Task: estimate the HSE06 hybrid DFT result for the N_O defect in a-In-Zn-O (In/Zn = 1/2) (at an O site originally bonded to Zn at 1.96 Å, Zn at 2.03 Å, In at 2.06 Å, In at 2.46 Å) (remark: a learned potential made the glass; not checked against measurements, and a related check on crystals missed; the RPA puts such levels lower in energy; one site in one model).
Answer: (+/-) transition level below the conduction band 0.55 eV

Q: What does RPBE ΔSCF on r2SCAN+rVV10 geometries give for a C atom (bonded to H and 2 C; one of 5 alike) of intact adsorbed aniline on clean Al(111) surface (coverage 0.91 per nm²) (remark: its lab check passed, but had no case like this)?
A: The C 1s binding energy (referenced to the Fermi level, calibrated to one measured line) is 284.73 eV.

Q: What does r2SCAN+rVV10 give for the reaction [C6H4N3]* + Ru(EtCp)2 → EtCp* + [C6H4N3]Ru(EtCp)* (Ru(EtCp)2 = bis(ethylcyclopentadienyl)ruthenium) at a full inhibitor layer of benzotriazole (bound by benzotriazole → C6H4N3* + ½ H2; 5.0 per nm²), less one molecule per cell, on bare (100) face of TiN (1.78 nm² cell) (remark: not checked against measurements; from a constrained structure, not a true saddle)?
A: The transition-state level, with the zero of energy at the separated reactants is 8.70 eV and the E$_{TS}$ − E$_{IS}$, with the adsorbed state as initial state (IS) is 9.38 eV.

Task: estimate the HSE06 hybrid DFT result for wurtzite AlN alloyed with Ga at 8.33% of the cation sites (stress-free, one quasi-random Al44Ga4N48 cell) (remark: the same calculation in r2SCAN+rVV10 missed its lab check).
Answer: ε$_∞$,⊥ 4.20 and high-frequency dielectric constant parallel to the c axis 4.38

Task: estimate the optB88-vdW//r2SCAN+rVV10 result for the reaction RuO4 → RuO3* + O* at a full inhibitor layer of trichloro(propyl)silane (bound by Si(nPr)Cl3 → SiC3H7Cl* + 2 Cl*; 1.3 per nm²), less one molecule per cell, on clean Ru(0001) surface (1.57 nm² cell) (remark: not checked against measurements; its electronic state is in doubt).
Answer: energy change of reaction from isolated reactants to adsorbed products -4.80 eV

Q: What does rev-vdW-DF2 give for the elementary step OSiO* + * → SiO* + O* on NbSi$_2$(10-12) with Si termination (remark: this method missed its lab check; the surface itself rearranges; the barrier may be too low, as DFT didn't follow the whole path)?
A: The transition-state energy relative to the adsorbed reactant is 0.55 eV.

Q: What does RPBE//rev-vdW-DF2 give for the reaction ring-C6* → chain-C6* on Ni-terminated δ-Ni2Si(100) (axes b < a < c) (chain-C6: a chain of bare carbon atoms, ring-C6: a ring of bare carbon atoms) (remark: not checked against measurements)?
A: The reaction energy with each species adsorbed separately is -1.88 eV.

Task: estimate the HSE06 hybrid DFT result for an adatom of H on free-standing pentagonal monolayer PdS$_2$ (remark: such sites, shapes and spins missed their lab check).
Answer: Δz of H above the outermost atomic plane (q = 0) 1.56 Å, Bader charge of the H atom in charge state 0 0.00 e, spin magnetic moment per supercell, charge state -1 0.0 μ_B, nearest-neighbour H–S distance in charge state -1 1.46 Å and Bader charge of the H atom in charge state -1 0.22 e